Calculated properties

- Zr4ONCl4 in P-3m1: r²SCAN mean in-plane plasma energy ħω_p from r²SCAN 4.41 eV